Computed values

Crystal & Symmetry & Case & Method & Remark & Result \\
\hline
clean GaN(10-10) & - & ordered monolayer of the carboxylic acid C19H38O2 (R-COOH → RCOO* + H*, R = octadecyl, H* on a surface anion) & BEEF-vdW on rev-vdW-DF2 geometries & this kind of calculation missed its lab check & surface coverage that minimizes the energy per molecule (out of 2.43, 3.04 and 4.06) 3.04 molecules/nm² \\
an extra Ag atom in amorphous HfSiO4 & - & charge -1, mean over cells' lowest sites & r2SCAN meta-GGA & this method missed its lab check; a learned potential made the glass & d_min(Ag–X), X = any neighbouring atom 2.60 angstrom \\
gas-phase protolysis NiCp2 + PH3 → Ni(PH2)Cp + CpH & - & - & r2SCAN-D4//ωB97X-D3(BJ) & the same calculation in ωB97M-V missed its lab check on activation energies; the saddle lies below the separated products & transition-state enthalpy relative to the separated reactants at 298 K for the triplet pathway 100.4 kJ/mol \\
p(2×2) asymmetric-dimer phase of clean Si0.5Ge0.5(100) & - & Cl atom (bonded to Al, and to Si of the surface) of intact adsorbed AlCl3, coverage 0.82 per nm² & HSE06 ΔSCF on r2SCAN+rVV10 geometries & its lab check passed, but had no case like this; one random arrangement of the alloy & Cl 2p3/2 binding energy (referenced to the vacuum level of the adsorbate-free surface, calibrated to one measured line) 204.57 eV \\
rearranged form of amorphous SiO2 with F & - & one impact of a neutral 50 eV Ar atom, incident along the normal, on a line that passes 0.81 Å from F at the top and 1.47 Å from Si 1.3 Å below the top, slab at 0 K, depths below the host's highest atom, negative above it & r2SCAN molecular dynamics & the total energy wasn't well conserved; one trajectory, not a mean; a learned potential made the glass & E_kin of the projectile at 24.6 fs 24.58 eV; E_kin of the projectile at 31.2 fs 24.63 eV; E_kin of the projectile at 67.4 fs 17.23 eV; E_kin of the projectile at 187.8 fs 2.93 eV; E_kin of the projectile at 421.1 fs 0.06 eV; E_kin of the projectile at 670.5 fs 0.17 eV \\
amorphous In-Ga-O with In:Ga = 1:1 & - & O atom (bonded to 3 Ga at 1.89 to 1.98 Å), defect-free, quenched sample 7 & r2SCAN with semicore states & such values missed their lab check; a learned potential made the glass & electric quadrupole coupling constant C_Q of the O-17 nucleus 6.04 MHz \\
TiSi2 & Cmcm, no. 63 & Zn impurity, rich limits set by the pure elements or spontaneous vacancies, ignoring other compounds & RPBE on r2SCAN geometries & the same calculation in r2SCAN missed its lab check & Ti-rich equilibrium activation enthalpy of diffusion via V_Si, with its most stable site as the zero of energy 0.86 eV; Si-rich equilibrium activation enthalpy of diffusion via V_Si, with its most stable site as the zero of energy 1.54 eV \\
La,Ta-codoped polar orthorhombic Hf0.5Zr0.5O2 (Pca2₁) with 6.25% La and 6.25% Ta on the cation sites & - & clamped to the polar phase's (001) plane at 0% biaxial strain, in its own lowest orientation, one quasi-random Hf14Zr14La2Ta2O64 cell & r2SCAN+rVV10 & not checked against measurements & minimum pseudocubic lattice parameter 5.079 angstrom; median of the three pseudocubic lattice parameters 5.099 angstrom; long-axis lattice parameter of the pseudocubic cell 5.272 angstrom \\